Computed values

r2SCAN+U gives Na2FeU2(C2O4)6·4H2O in P-1, no. 2 a VB1–VB2 splitting in the spin channel of the VBM of 1.71 eV and an energy distance to the opposite-spin VBM of 0.54 eV. r2SCAN gives intermetallic Mg$_5$AuIn$_4$ in P4/mmm a worst-axis ρ$_{0λ}$ of 11.6 ×10⁻¹⁶ Ω m². r2SCAN predicts that intermetallic RhIr$_2$Ga$_4$ in I4/mmm has a volume-normalized absorption cross section of a small nanosphere in water (400–700 nm) of 18 μm²/μm³ and a volume-normalized absorption cross section of a small nanosphere in water (700–1350 nm) of 7.1 μm²/μm³. r2SCAN predicts that intermetallic Mg$_2$NiPt$_9$ in P4/mmm has a density of 17.3 g cm⁻³. r2SCAN gives intermetallic Zr$_3$Ru$_4$Ga in R$\bar{3}$m (remark: metallic, and in good metals electrons carry most of the heat) a Pugh's ratio B/G of 2.30, a v$_l$ of 5.76 km s⁻¹, a transverse speed of sound of 3.02 km s⁻¹, a mean acoustic wave velocity of 3.38 km s⁻¹, a Debye temperature θ$_D$ of 396 K and an amorphous limit of the lattice thermal conductivity of 1.0 W/m·K. r2SCAN predicts that the zirconium carbide Zr$_2$C in P$\bar{3}$m1 has a wavelength at the reflectance minimum of 480 nm and a R at the reflectance dip of 33 %. r2SCAN+rVV10 predicts that the barium calcium telluride BaCa$_5$Te$_6$ in C2/m has a calculated minimum direct band gap with spin-orbit coupling of 2.36 eV. HSE06 gives the yttrium selenide Y$_4$Se$_3$ in R$\bar{3}$m a calculated E$_{gap}$ of 0.00 eV. r2SCAN+rVV10 predicts that C$_{16}$H$_{18}$N$_4$O$_2$ in P$\bar{1}$ has a valence-band separation E$_{v1}$ − E$_{v2}$ of 0.01 eV. r2SCAN+rVV10 gives C$_{14}$H$_{24}$Cl$_2$N$_4$O$_{10}$ in P$\bar{1}$ a ΔE$_f$ of -0.24 eV/atom. r2SCAN gives intermetallic Ti$_2$Ta$_2$Pt in I4/mmm a minimum Ti–Pt interatomic distance of 2.76 Å and a minimum Ta–Ta interatomic distance of 2.80 Å. r2SCAN predicts that intermetallic TiTa$_3$Cr$_8$ in P3m1 has an ε″ (interband, 0.5 eV) of 59, an ε″ (interband, 0.75 eV) of 60, an ε″ (interband, 1 eV) of 40, an ε″ (interband, 1.25 eV) of 35, an ε″ (interband, 1.5 eV) of 39 and an ε″ (interband, 2 eV) of 38.